Computed values

With r²SCAN molecular dynamics, we obtain for one impact of a neutral 25 eV Kr atom on clean (111) surface of copper (incidence: normal, aim offset: 0.1 Å from the highest Cu, impact parameters: 0.10 Å (Cu, top) and 1.36 Å (Cu, 2.1 Å below top), slab: 0 K) (remark: not checked against measurements; a longer run might end differently; one trajectory, not a mean) a number of substrate bonds left broken of 0.00.
With r²SCAN molecular dynamics, we obtain for one impact of a neutral 15 eV Ar atom on (100) surface of silicon, initially bare with p(2×2) buckled dimers, after addition of 13.5 fluorine atoms per square nanometer (θ = 0°, impact point 0.1 Å from the uppermost Si atom, impact parameters 1.30 Å and 1.50 Å to two F atoms at +0.8 Å and +0.6 Å relative to the top, Ts = 0 K) (remark: not checked against measurements; one trajectory, not a mean) a number of substrate bonds left broken of 0.00.
Calculations on one impact of a neutral 15 eV Ar atom on substrate-free single-layer h-BN (incident along the normal, on a line that passes 0.71 Å from B at the top and 0.73 Å from N at the top, slab at 0 K) with r²SCAN molecular dynamics (remark: not checked against measurements; one trajectory, not a mean) yield a number of substrate bonds left broken of 0.00.
Calculations on one impact of a neutral 50 eV Ar atom on (2×1)-reconstructed Si0.5Ge0.5(100) surface with every dimer atom capped by a single Cl (incident at 75° from the normal, on a line that passes 1.85 Å from Cl 1.9 Å above the top and 1.08 Å from Cl 2.0 Å above the top, slab at 0 K) with r²SCAN molecular dynamics (remark: not checked against measurements; one trajectory, not a mean) yield a number of substrate bonds left broken of 0.00.
With r²SCAN molecular dynamics, we obtain for one impact of a neutral 25 eV Ar atom on GaN(0001) covered with ¾ Cl per top-layer Ga (normal incidence, aimed 0.1 Å from the highest atom (Cl), path passing 0.13 Å from Cl 2.1 Å above the top and 0.40 Å from Ga at the top, slab at 0 K) (remark: not checked against measurements; one trajectory, not a mean) a post-relaxation number of broken bonds between the remaining slab atoms of 6 and a number of bonds created between the surviving slab atoms after relaxation of 5.
With r²SCAN molecular dynamics, we obtain for one impact of a neutral 25 eV Ar atom on clean MgO(100) (incident along the normal, aimed at a point 0.1 Å from the highest Mg atom, on a line that passes 0.10 Å from Mg at the top and 0.09 Å from O 2.1 Å below the top, slab at 0 K) (remark: not checked against measurements; one trajectory, not a mean) a number of substrate bonds left broken of 0.00.
With r²SCAN molecular dynamics, we obtain for one impact of a neutral 35 eV Ar atom on amorphous SiO2 bearing F, in a rearranged configuration (incident along the normal, aimed at a point 0.1 Å from the highest atom, which is F, on a line that passes 0.10 Å from F 0.8 Å above the top and 1.02 Å from Si 0.4 Å below the top, slab at 0 K) (remark: not checked against measurements; a longer run might end differently; the slab is thin for this impact; one trajectory, not a mean; a learned potential made the glass) a post-relaxation number of broken bonds between the remaining slab atoms of 1 and a number of bonds created between the surviving slab atoms after relaxation of 2.
Calculations on one impact of a neutral 50 eV Kr atom on bare monoclinic HfO2(-111) (incident along the normal, aimed at a point 0.1 Å from the highest Hf atom, on a line that passes 1.69 Å from O at the top and 0.10 Å from Hf 0.9 Å below the top, slab at 0 K) with r²SCAN molecular dynamics (remark: not checked against measurements; one trajectory, not a mean) yield a number of substrate bonds left broken of 0.00.